* Cs2PuCl6 (space group P-3m1): HSE directional harmonic mean hole mass ⟨1/mh*⟩⁻¹ 2.840 m0, largest on-site spin moment 3.982 μ_B
* Y2AuMg (space group Fm-3m), +2% isotropic strain within the (111) plane: GGA-PBEsol volume 24.4 Å³ per atom
* ScSeCl (space group Pmmn): optPBE-vdW (remark: doubtful) directional harmonic mean hole mass ⟨1/mh*⟩⁻¹ 0.569 m0
* low-temperature orthorhombic La2NiO4: GGA-PBEsol (remark: doubtful: it relaxed to a cell whose proportions differ from the given one's by over 8%) formation energy from the elements -2.72 eV atom⁻¹
* Hf3Ta2WN6 (space group P3m1): SevenNet-l3i5 (machine-learned potential) volume 11.1 Å³ per atom
* Ag4AlGa3Te8 (space group C2): N12-SX computed minimum direct energy gap 1.296 eV
* WO3 (space group P2_1/c): GGA-PBEsol (remark: doubtful) directional harmonic mean hole mass ⟨1/mh*⟩⁻¹ 2.195 m0
* Sn2CdS3 (space group I4/mmm), I4mm configuration: GGA-PBEsol volume 22.6 Å³ per atom